Computed values

193Ir Mössbauer spectroscopy of IrPt2Ag [R-3m, no. 166] was studied in r2SCAN, where its Ir quadrupole splitting equals 0.43 mm/s, its electric field gradient Vzz at Ir equals 2.79 ×10²¹ V/m² and its EFG asymmetry parameter η at the Ir site equals 0.00.
Within r2SCAN, 197Au Mössbauer spectroscopy of BaYAu2Ge2 [P-3m1, no. 164] is found to have an Au quadrupole splitting of 3.66 mm/s, an electric field gradient Vzz at Au of 34.5 ×10²¹ V/m² and an EFG asymmetry parameter η at the Au site of 0.00.
Within r2SCAN, 197Au Mössbauer spectroscopy of MgAuF6 [R-3, no. 148] is found to have an Au quadrupole splitting of -3.15 mm/s, an electric field gradient Vzz at Au of -29.7 ×10²¹ V/m² and an EFG asymmetry parameter η at the Au site of 0.01.
Within r2SCAN, the 197Au Mössbauer spectrum of Cu2Au2Sn [P4/mbm] is found to have an Au quadrupole splitting of 1.31 mm/s, an electric field gradient Vzz at Au of 12.2 ×10²¹ V/m² and an EFG asymmetry parameter η at the Au site of 0.27.